DFT results

Task: estimate the r²SCAN result for Na1 Nb10 O18 in P2<sub>1</sub>/c.
Answer: formation energy per atom -2.68 eV per atom

Q: What does r²SCAN give for SrTiV2O8 in P-3m1?
A: The formation energy per atom is -2.95 eV per atom.

Q: What does r2SCAN+U give for Ca1 Cl6 Ga1 Np1 in P-31c?
A: The formation energy per atom is -2.11 eV per atom.

Q: What does r2SCAN+rVV10 give for Ag2 Eu1 Ge1 Se4 in I222?
A: The formation energy per atom is -0.76 eV per atom.

Task: estimate the r²SCAN result for Hf3 Sc5 in Pmm2.
Answer: formation energy per atom 0.02 eV per atom

Q: What does r²SCAN give for Co3 Ni1 in P2<sub>1</sub>/m?
A: The formation energy per atom is 0.00 eV per atom.

Q: What does r²SCAN give for In1 La3 Mg1 in Cmcm?
A: The formation energy per atom is -0.32 eV per atom.

Task: estimate the r2SCAN+rVV10 result for La3 Sb1 Sn1 in Cmmm.
Answer: formation energy per atom -1.06 eV per atom

Task: estimate the r²SCAN result for ScAlO<sub>3</sub> (scandium aluminate) in R-3.
Answer: formation energy per atom -3.51 eV per atom

Q: What does r2SCAN+U give for F4 Mg1 O4 V3 in Pm?
A: The formation energy per atom is -2.92 eV per atom.

Q: What does r2SCAN+rVV10 give for C<sub>13</sub>H<sub>18</sub>Cl<sub>2</sub>FeN<sub>4</sub>O in P1?
A: The formation energy per atom is -0.23 eV per atom.

Task: estimate the r²SCAN result for Au1 Co1 S2 in R-3m.
Answer: formation energy per atom -0.44 eV per atom

Task: estimate the r²SCAN result for Cr1 Hf1 N2 in R-3m.
Answer: formation energy per atom -1.33 eV per atom

Q: What does r2SCAN+rVV10 give for Br3 Cd1 P1 Zn2 in Pm?
A: The formation energy per atom is -0.74 eV per atom.

Task: estimate the r²SCAN result for Au3 Mn2 Pd7 in Fmmm.
Answer: formation energy per atom -0.29 eV per atom

Task: estimate the r²SCAN result for Ca3Pd2Ag2 in Cmmm.
Answer: formation energy per atom -0.45 eV per atom

Task: estimate the r2SCAN+rVV10 result for CH<sub>6</sub>LiN<sub>5</sub>O<sub>5</sub> in P2<sub>1</sub>/c.
Answer: formation energy per atom -0.63 eV per atom

Q: What does r2SCAN+rVV10 give for C<sub>24</sub>H<sub>16</sub>Cl<sub>4</sub>Cu<sub>2</sub>FeN<sub>8</sub> in P-1?
A: The formation energy per atom is 0.02 eV per atom.

Q: What does r²SCAN give for Ca2Ni3Ge in R-3m?
A: The formation energy per atom is -0.31 eV per atom.

Task: estimate the r2SCAN+rVV10 result for Bi4 Ca3 Ga2 in C2/c.
Answer: formation energy per atom -0.59 eV per atom

Task: estimate the r²SCAN result for N3 Sc4 Si3 Ti2 in C2/c.
Answer: formation energy per atom -1.37 eV per atom

Q: What does r²SCAN give for Ce1 Os2 Si2 in I4/mmm?
A: The formation energy per atom is -0.78 eV per atom.

Task: estimate the r2SCAN+rVV10 result for Cs1 Se3 Sn1 Tl1 in C2/m.
Answer: formation energy per atom -0.79 eV per atom

Q: What does r²SCAN give for Fr<sub>2</sub>RbCmF<sub>6</sub> in Fm-3m?
A: The formation energy per atom is -3.41 eV per atom.

Q: What does r²SCAN give for As1 Fe3 in Pm-3m?
A: The formation energy per atom is -0.05 eV per atom.

Q: What does r2SCAN+rVV10 give for K2Cu2Te5 in Cmcm?
A: The formation energy per atom is -0.51 eV per atom.

Task: estimate the r2SCAN+rVV10 result for C<sub>8</sub>H<sub>36</sub>N<sub>4</sub>O<sub>16</sub>P<sub>4</sub> in P-1.
Answer: formation energy per atom -0.87 eV per atom

Task: estimate the r²SCAN result for AuSb2O6 in P21/c.
Answer: formation energy per atom -1.03 eV per atom

Task: estimate the r2SCAN+rVV10 result for C<sub>16</sub>H<sub>12</sub>CdN<sub>10</sub>S<sub>2</sub> in P-1.
Answer: formation energy per atom 0.05 eV per atom

Q: What does r²SCAN give for Cu2 Sc3 Y1 in Pmc2<sub>1</sub>?
A: The formation energy per atom is -0.13 eV per atom.

Q: What does r²SCAN give for Nb1 Ta2 W8 in C2/m?
A: The formation energy per atom is -0.07 eV per atom.

Task: estimate the r²SCAN result for Bi1 Co5 La12 in Immm.
Answer: formation energy per atom -0.15 eV per atom